Simulation summary

r²SCAN predicts that orthorhombic sodium iron hafnium oxide NaFeHf2O6 (Amm2) (remark: not the ground state; doubtful) has a hole effective mass (harmonic mean over directions) of 1.866 m_e.
r²SCAN gives tetragonal scandium aluminum nitride Sc2AlN3 (I-4m2) a hole effective mass (harmonic mean over directions) of 5.001 m_e.
GLLB-SC predicts that a freestanding sheet of GeP (-2.4% biaxial strain in its plane) (remark: doubtful) has a hole effective mass (harmonic mean over directions) of 0.328 m_e.
DFT-LDA gives rhombohedral indium scandium zinc oxide InScZnO4 (R3m) (remark: doubtful) a hole effective mass (harmonic mean over directions) of 1.857 m_e.
GGA-PBEsol gives monoclinic GeO6SiZr (P2) (remark: doubtful) a hole effective mass (harmonic mean over directions) of 2.600 m_e.
GGA-PBEsol predicts that cubic AgBiBr6CsK (F-43m) has a hole effective mass (harmonic mean over directions) of 0.341 m_e.
GGA-PBE gives orthorhombic GeHfO4 (Cmmm) a hole effective mass (harmonic mean over directions) of 1.713 m_e, a VRH shear modulus G of 108.4 GPa, a Young's modulus (Voigt–Reuss–Hill average) of 275.1 GPa, a Hill-averaged Poisson ratio of 0.269 and a polycrystalline longitudinal elastic wave velocity vl of 6.660 km/s.
GGA-PBEsol predicts that tetragonal strontium titanium tin oxide Sr2TiSnO6 (I4/m) (+0.5% biaxial strain in the (001) plane) (remark: doubtful) has a hole effective mass (harmonic mean over directions) of 1.721 m_e.